Simulation summary

Calculations on a neutral Pd-on-Cu antisite defect in Al₃CuPd₂ (space group P3̄m1, no. 164) (36-atom simulation cell) with r²SCAN yield a density of states within about 0.4 eV of the Fermi level of 0.227 states/eV per atom. Calculations on a neutral Zn vacancy defect in Zn₄Ag₄Au₅ (space group P1̄, no. 2) (26-atom simulation cell) with r²SCAN yield a density of states within about 0.4 eV of the Fermi level of 0.291 states/eV per atom. With r²SCAN, we obtain for MoNb₁₁ (space group Cmmm, no. 65) a density of states within about 0.4 eV of the Fermi level of 1.292 states/eV per atom. With MS-B86bl, we obtain for ordered Mg₀.₂₅Zn₀.₇₅Pt (space group I4/mmm, no. 139) a density of states within about 0.4 eV of the Fermi level of 0.229 states/eV per atom. With rVV10, we obtain for Hf3TaS2Te3Se3 (space group Pm) a density of states within about 0.4 eV of the Fermi level of 0.387 states/eV per atom, a shear modulus (Hill average) of 20.56 GPa, a Young's modulus (Hill average) of 51.15 GPa, a highest zone-centre vibration of the computed cell of 294.6 cm⁻¹, an energy of mixing from Hf3TaS2Se6 and Hf3TaS2Te6 in the P2/m structure of 7.870 meV/atom and a Poisson's ratio (Hill average) of 0.244. Calculations on Al₃Au₂IrZrHf₂ (space group Amm2, no. 38) with HSE yield a density of states within about 0.4 eV of the Fermi level of 0.404 states/eV per atom. Calculations on AlIrV₆ (space group Pm3̄, no. 200) with DFT-LDA yield a density of states within about 0.4 eV of the Fermi level of 1.017 states/eV per atom. With GFN1-xTB (tight binding), we obtain for ordered Ge₁.₅Si₁.₅C (space group Pm, no. 6) a density of states within about 0.4 eV of the Fermi level of 0.206 states/eV per atom. With vdW-DF2, we obtain for Sn₄AuSb₃ (space group Pmn2₁, no. 31) a density of states within about 0.4 eV of the Fermi level of 0.231 states/eV per atom. Calculations on a neutral Sn vacancy defect in SnIn₅ (space group R32, no. 155) (24-atom simulation cell) with HSE (remark: doubtful) yield a density of states within about 0.4 eV of the Fermi level of 0.483 states/eV per atom. Calculations on WC-type MoN (space group P-6m2) with r²SCAN yield a density of states within about 0.4 eV of the Fermi level of 0.557 states/eV per atom. Calculations on an Au substitutional on Co in C15 Co₂Ti (space group Fd3̄m, no. 227) (1 of 16 replaced) with DFT-LDA yield a density of states within about 0.4 eV of the Fermi level of 1.425 states/eV per atom and a largest spin moment on one atom of 0.001 μB. With r²SCAN, we obtain for Sn substituting for Ga in a sheet of Ni3GaTe2 (11.1% Sn) a density of states within about 0.4 eV of the Fermi level of 0.585 states/eV per atom. With GGA-PBEsol, we obtain for a F substitutional on O in Sn₂La₆NO (space group Fm3̄m, no. 225) (1 of 4 replaced) a density of states within about 0.4 eV of the Fermi level of 0.808 states/eV per atom. Calculations on a Mg substitutional on In (site 3 of 3) in In₃N₂P (space group Cmc2₁, no. 36) (1 of 12 replaced) with r2SCAN+D3(BJ)-ATM yield a density of states within about 0.4 eV of the Fermi level of 0.101 states/eV per atom. With r²SCAN, we obtain for a neutral Ti vacancy in Ti2RuB2 (space group P4/mbm) (30-atom cell) a density of states within about 0.4 eV of the Fermi level of 0.311 states/eV per atom. Calculations on a neutral Co vacancy defect (4-fold site) in Co₇Zr₄Ge₆ (space group Im3̄m, no. 229) (34-atom simulation cell) with GGA-PBEsol yield a density of states within about 0.4 eV of the Fermi level of 0.583 states/eV per atom. With r²SCAN, we obtain for neutral interstitial C in Al₂Mo₃Ti₃ (space group R32, no. 155) (32-atom simulation cell) a density of states within about 0.4 eV of the Fermi level of 0.931 states/eV per atom. With GGA-PBEsol, we obtain for a Ge substitutional on As in Ni₂Sr₂As₂N (space group C2/m, no. 12) (1 of 8 replaced) a density of states within about 0.4 eV of the Fermi level of 0.593 states/eV per atom. With HSE03, we obtain for La2Pd3ZnSn4 (space group C222) a density of states within about 0.4 eV of the Fermi level of 0.366 states/eV per atom. With HSE, we obtain for AgMo₄Nb₂Ti (space group C2/m, no. 12) (remark: doubtful: the average over energy may be far from the value at the Fermi level itself, and can even change the other way) a density of states within about 0.4 eV of the Fermi level of 0.750 states/eV per atom. With r2SCAN+D3(BJ), we obtain for a neutral Al-on-Ti antisite defect in AlPt₂TiSr (space group I4̄m2, no. 119) (25-atom simulation cell) a density of states within about 0.4 eV of the Fermi level of 0.716 states/eV per atom. Calculations on Au₄Pd₃Sc₂ (space group C2/m, no. 12) with r²SCAN yield a density of states within about 0.4 eV of the Fermi level of 0.439 states/eV per atom. Calculations on a neutral Nb-on-In antisite in HfNbIn (space group I4mm) (27-atom cell) with r²SCAN yield a density of states within about 0.4 eV of the Fermi level of 0.828 states/eV per atom. With HSE, we obtain for an In substitutional on Si (site 1 of 2) in WHfSi₂C₄ (space group P3m1, no. 156) (1 of 8 replaced) a density of states within about 0.4 eV of the Fermi level of 0.255 states/eV per atom. Calculations on Ti₆CN₂ (space group P4₂/mnm, no. 136) with HSE12s yield a density of states within about 0.4 eV of the Fermi level of 0.376 states/eV per atom. With GGA-PBEsol, we obtain for a neutral Ge vacancy (site 2 of 2) in SnSi3C2Ge2 (space group P3m1) (32-atom cell) a density of states within about 0.4 eV of the Fermi level of 0.171 states/eV per atom. With GGA-PBEsol, we obtain for a neutral native C interstitial in InZr₄C₂S (space group P6̄m2, no. 187) (32-atom simulation cell) (remark: doubtful: the average over energy may be far from the value at the Fermi level itself, and can even change the other way) a density of states within about 0.4 eV of the Fermi level of 0.333 states/eV per atom. Calculations on a neutral Fe vacancy defect in Ni₄PtFe₃ (space group R3̄m, no. 166) (32-atom simulation cell) with HISS (remark: doubtful: the cells may be in different spin or electronic states, so their differences needn't come from the stated change) yield a density of states within about 0.4 eV of the Fermi level of 0.209 states/eV per atom, a spin polarisation near the Fermi level of -22.00 %, a net spin moment of the cell of 49.95 μB and a largest spin moment on one atom of 3.405 μB. Calculations on a neutral Al vacancy defect (next to 12 Al) in Al₇Ni (space group Fm3̄m, no. 225) (64-atom simulation cell) with r²SCAN (remark: doubtful) yield a density of states within about 0.4 eV of the Fermi level of 0.438 states/eV per atom. Calculations on a Pb substitutional on Mo in MoW₆Ta (space group Cmmm, no. 65) (1 of 4 replaced) with GGA-PBEsol yield a density of states within about 0.4 eV of the Fermi level of 0.470 states/eV per atom. With optB88-vdW, we obtain for a Pb substitutional on Sn (site 6 of 7) in Sn₇GeSi₆ (space group R3m, no. 160) (1 of 21 replaced) a density of states within about 0.4 eV of the Fermi level of 0.146 states/eV per atom.